formula; space group; system; functional; remark; result
m-hafnium dioxide; -; oxygen–hafnium divacancy (V_O–V_Hf), on the O site with 3 Hf neighbours at a mean 2.08 Å, net spin 2 μB at charge +2 and 1 μB at charge +1; HISS; such values missed their lab check; classical (Franck-Condon) emission energy for radiative electron capture at charge +2 3.86 eV
4H-carborundum; #186; vacancy–N complex (V_C–N_C), on the hexagonal site of C and the quasi-cubic site of C, net spin 0 μB at charge +3 and 1 μB at charge +2, in a metastable form at charge +2; HISS; "the pair isn't bound at some charges; such values missed their lab check"; "classical (Franck-Condon) emission energy for radiative electron capture at charge +3 1.54 eV; vertical defect-to-conduction-band transition energy, initial charge +2 2.84 eV; vertical emission energy for radiative hole capture at charge state +2 0.84 eV; vertical excitation energy from the VBM to the defect level, initial charge state +3 2.14 eV"
alpha-gallium mononitride; -; Ca–Be complex (Ca_Ga–Be_Ga), net spin 1 μB at charge +1 and 0 μB at charge 0; DD-r²SCAN; such values missed their lab check; "classical (Franck-Condon) emission energy for radiative electron capture at charge +1 1.90 eV; vertical excitation energy from the VBM to the defect level, initial charge state +1 1.79 eV"
monoclinic zirconium oxide; #14; Au atom occupying a Zr lattice site (Au_Zr), net spin 1 μB at charge -2 and 0 μB at charge -3, in a metastable form at charge -3; DD-r²SCAN; "the host also self-traps holes; such values missed their lab check"; "vertical emission energy for radiative hole capture at charge state -3 2.55 eV; vertical excitation energy from the VBM to the defect level, initial charge state -2 5.43 eV"
sapphire (aluminium oxide); -; C atom occupying an O lattice site (C_O), net spin 1 μB at charge -1 and 0 μB at charge -2, in a metastable form at charge -2; HSE06; such energies were too low in their lab check; "classical (Franck-Condon) emission energy for radiative electron capture at charge -1 1.24 eV; vertical defect-to-conduction-band transition energy, initial charge -2 3.87 eV; vertical emission energy for radiative hole capture at charge state -2 4.25 eV; vertical excitation energy from the VBM to the defect level, initial charge state -1 6.88 eV"
wurtzite ZnO; P63mc; Cu on Zn's site next to interstitial H, net spin 1 μB at charge +1 and 0 μB at charge 0; DD-r²SCAN; such values missed their lab check; "classical (Franck-Condon) emission energy for radiative electron capture at charge +1 0.14 eV; vertical defect-to-conduction-band transition energy, initial charge 0 2.11 eV; vertical emission energy for radiative hole capture at charge state 0 1.24 eV; vertical excitation energy from the VBM to the defect level, initial charge state +1 3.20 eV"
beta-gallia; -; vacancy–Hf complex (V_Ga–Hf_Ga), on the Ga site with 4 O neighbours at a mean 1.84 Å and the Ga site with 4 O neighbours at a mean 1.84 Å, net spin 2 μB at charge +2 and 1 μB at charge +1; r2SCAN; "the spin is unsure; one charge is never the lowest (negative U); the pair isn't bound at some charges; such energies were too low in their lab check"; classical (Franck-Condon) emission energy for radiative electron capture at charge +2 0.46 eV
rutile (titanium(IV) oxide); -; Pd atom occupying a Ti lattice site (Pd_Ti), net spin 2 μB at charge +2 and 1 μB at charge +1; DD-r²SCAN; "the same atoms are lower as another defect; depends on the cell's size; such values missed their lab check"; classical (Franck-Condon) emission energy for radiative electron capture at charge +2 2.03 eV
cubic indium monophosphide; #216; Ta atom occupying an In lattice site (Ta_In), net spin 0 μB at charge +2 and 1 μB at charge +1; HISS; such values missed their lab check; "classical (Franck-Condon) emission energy for radiative electron capture at charge +2 0.97 eV; vertical defect-to-conduction-band transition energy, initial charge +1 1.34 eV; vertical emission energy for radiative hole capture at charge state +1 0.39 eV; vertical excitation energy from the VBM to the defect level, initial charge state +2 0.76 eV"
diamond cubic Si; Fd-3m; Al on Si's site next to Zn on Si's site, net spin 1 μB at charge 0 and 0 μB at charge -1; HISS; such values missed their lab check; "classical (Franck-Condon) emission energy for radiative electron capture at charge 0 0.97 eV; vertical excitation energy from the VBM to the defect level, initial charge state 0 0.45 eV"
HfZrO4; Pc; Ta on Hf's site next to interstitial H, net spin 1 μB at charge -1 and 0 μB at charge -2, in a metastable form at charge -1; HISS; "a lower electronic state was found; the host also self-traps holes; such values missed their lab check"; vertical emission energy for radiative hole capture at charge state -2 4.20 eV
BN; F-43m; C on N's site, net spin 0 μB at charge +1 and 1 μB at charge 0; DD-r²SCAN; such values missed their lab check; "classical (Franck-Condon) emission energy for radiative electron capture at charge +1 5.01 eV; vertical excitation energy from the VBM to the defect level, initial charge state +1 1.67 eV"
cubic yttrium(III) oxide; #206; Cu atom occupying an Y lattice site (Cu_Y), on the Y site with 6 O neighbours at a mean 2.28 Å, net spin 2 μB at charge +2 and 1 μB at charge +1; r2SCAN; "the same atoms are lower as another defect; the spin is unsure; one charge would lose its carrier to a band; such energies were too low in their lab check"; classical (Franck-Condon) emission energy for radiative electron capture at charge +2 4.11 eV
carbon (C); #227; Mg–vacancy pair (V_C–Mg_C), net spin 3 μB at charge -1 and 2 μB at charge -2; HSE06; "the spin is unsure; such energies were too low in their lab check"; "classical (Franck-Condon) emission energy for radiative electron capture at charge -1 2.11 eV; vertical defect-to-conduction-band transition energy, initial charge -2 2.32 eV; vertical emission energy for radiative hole capture at charge state -2 2.97 eV; vertical excitation energy from the VBM to the defect level, initial charge state -1 3.19 eV"
cubic gallium monoarsenide; -; H–vacancy complex (H_i–V_As), net spin 1 μB at charge +1 and 0 μB at charge 0; DD-r²SCAN; "one charge is never the lowest (negative U); such values missed their lab check"; "classical (Franck-Condon) emission energy for radiative electron capture at charge +1 0.23 eV; vertical excitation energy from the VBM to the defect level, initial charge state +1 1.11 eV"
hexagonal lanthanum(III) oxide; #164; Cu atom occupying a La lattice site (Cu_La), net spin 1 μB at charge -1 and 0 μB at charge -2; HISS; "it has rearranged away from the named sites; such values missed their lab check"; "classical (Franck-Condon) emission energy for radiative electron capture at charge -1 0.65 eV; vertical defect-to-conduction-band transition energy, initial charge -2 4.65 eV"